Computed values

1. NiZnSe2 (R-3m), -2.4% equibiaxial strain in (0001): DFT (PBE) density of states N(E) averaged over approximately EF ± 0.2 eV 0.576 states/eV per atom, mean Fermi velocity ⟨vF⟩ 5.192 10⁵ m/s, E(ε) − E(0) 8.346 meV atom⁻¹, mean in-plane normal stress in the tension-positive convention -3.332 GPa
2. TiMoTe4, sheet, on the lattice of WMoTe4: optB88-vdW density of states N(E) averaged over approximately EF ± 0.2 eV 0.807 states/eV per atom